Q: What does PBEsol on r2SCAN geometries give for a single interstitial Mg atom in a-WN (relaxed from the largest voids, mean over sites) (remark: the same calculation in r2SCAN missed its lab check; a learned potential made the glass; the glass settled further at some sites; other atoms move most in some hops; single hops understate the barrier to diffusion)?
A: The single-hop diffusion barrier, easiest hop is 1.70 eV and the E_sol at the TS of the minimum-barrier hop (vs. bulk Mg) is 0.31 eV.

Task: estimate the ωB97M-V//ωB97X-D3(BJ) result for gaseous HfCl (name: hafnium monochloride) (remark: not checked against measurements; includes a large, rough spin-orbit shift; spin-contaminated).
Answer: vertical ionization potential 7.12 eV and ionization energy (adiabatic) 6.98 eV